Simulation summary

orthorhombic Sc4BiTe2S (space group Pmmm) by vdW-DF-cx (remark: doubtful: it includes the strain energy of another functional's geometry) → energy of mixing from Sc4BiS3 and Sc4BiTe3 in the Pmmm structure 27.28 meV/atom